Simulation summary

MACE-MPA-0 (machine-learned potential) gives AgCuSe2 [P21/c] a lowest ω_opt(Γ) (< 0 if imaginary) of 32.47 1/cm.
r2SCAN+D3(BJ) gives C2H12F6N6Ti [C2/m] (at 8 GPa) a lowest ω_opt(Γ) (< 0 if imaginary) of 62.34 1/cm.
PET-OMAD-S (machine-learned potential) gives Be1 Ge1 Na2 P2 [P3m1] a lowest ω_opt(Γ) (< 0 if imaginary) of 74.15 1/cm.
DFT-PBEsol predicts that Cd2ZnS2Se [P3m1] (at 6 GPa) has a lowest ω_opt(Γ) (< 0 if imaginary) of 23.26 1/cm.
DFT-PBEsol predicts that Al1 Mg1 Pd6 [P4/mmm] has a lowest ω_opt(Γ) (< 0 if imaginary) of 93.33 1/cm.
MACE-MPA-0 (machine-learned potential) gives ordered TiV2Mo0.5W0.5Ge2 [Cm] a lowest ω_opt(Γ) (< 0 if imaginary) of 46.01 1/cm.
DFT-PBEsol predicts that Fe3 Mn2 Ni5 [P4/mmm] has a lowest ω_opt(Γ) (< 0 if imaginary) of 74.19 1/cm.
WC predicts that CdHg4S3Te2 [Imm2] has a lowest ω_opt(Γ) (< 0 if imaginary) of 12.57 1/cm.
DFT-PBEsol gives ordered LiIn0.5Ga0.5Se2 [I-42m] a lowest ω_opt(Γ) (< 0 if imaginary) of 47.46 1/cm.
r2SCAN+D3(BJ) predicts that C14H20CuF12N2O2 [P2/c] has a lowest ω_opt(Γ) (< 0 if imaginary) of 17.29 1/cm.
DFT-HSE06 predicts that TaIrNi2 [P4/mmm] has a lowest ω_opt(Γ) (< 0 if imaginary) of 111.5 1/cm.
DFT-PBEsol gives Bi2 Hf3 Sb1 [Cmcm] a lowest ω_opt(Γ) (< 0 if imaginary) of 37.40 1/cm.